Simulation summary

According to DFT-PBEsol, ScAsS (space group P4/nmm) has an average volume per atom of 17.6 Å3/atom.
At the r²SCAN+SOC level, TiTa5C3 (space group R3, no. 146) shows an average volume per atom of 13.7 Å3/atom.